Simulation summary

## Sc3AlO (space group Cmmm)
r²SCAN results
λep: 0.267
average distance an electron travels between collisions at 300 K: 5.664 nm

## rhombohedral Ba₂AgO₂I (space group No. 166)
GGA-PBEsol results
ε(0): 8.6

## cubic Ba₂LaFeO₆ (space group No. 225)
SevenNet-0 (machine-learned potential) results
remark: not the ground state
polycrystalline longitudinal sound velocity: 4.351 km s⁻¹
S-wave velocity of the polycrystalline material: 1.433 km s⁻¹
Debye temperature from elastic constants: 195.1 K

## rhombohedral ordered Hg₀.₄Zn₀.₆S₀.₂Se₀.₈ (space group No. 160)
r²SCAN results
ρ_calc: 6.375 g/cm³
average nearest-neighbor distance ⟨dNN⟩: 2.457 Å
cell length a: 4.103 Å
c: 50.67 Å
average of the 4 shortest interatomic distances from the Hg site: 2.605 Å

## orthorhombic Sr₂Zn₂Al (space group No. 71)
MS2 results
remark: doubtful: it includes the strain energy of another functional's geometry
ΔEf: -0.19 eV per atom

## rhombohedral SrCu₄Sb₂ (space group No. 166), on the lattice of SrCu4As2
GGA-PBEsol results
calculated energy gap: 0.00 eV

## monoclinic ordered Ca₀.₂Ba₀.₈Se₀.₆S₀.₄ (space group No. 8)
r²SCAN results
V/N: 33.3 Å³/atom

## rhombohedral CsInO₂ (space group No. 166)
GGA-PBEsol results
V/N: 16.7 Å³/atom